Simulation summary

Compound, Case, Method, Remark, Change in work function from the unmodified surface [eV]
"Al(110) slab, initially bare, with I surface coverage of 6.7 atoms per square nanometre", in-plane supercell area: 0.90 nm2, RPBE//r2SCAN+rVV10, r2SCAN+rVV10 missed its lab check on level shifts, 0.49